Simulation summary

Sc3SbTe2 (P-3m1) by phonons alone in PBEsol, at 300 K => electron mean free path at room temperature 3.8 nm
La2PSe (R-3m) by phonons alone in r2SCAN, at 300 K => electron mean free path at room temperature 9.9 nm, ρ_ph(300 K) 21.18 μΩ cm
KCa3Pd8 (R3m) by phonons alone in PBEsol, at 300 K => electron mean free path at room temperature 10.5 nm
AsTe (Fm-3m) by phonons alone in PBEsol, at 300 K => electron mean free path at room temperature 6.3 nm
SmCo2Ge2 (I4/mmm) by phonons alone in PBEsol, at 300 K => electron mean free path at room temperature 8.7 nm
BaNb7O9 (P4/mmm) by phonons alone in PBEsol, at 300 K => electron mean free path at room temperature 8.2 nm
Ca2Pd2Ge (Fdd2) by phonons alone in PBEsol, at 300 K => electron mean free path at room temperature 8.8 nm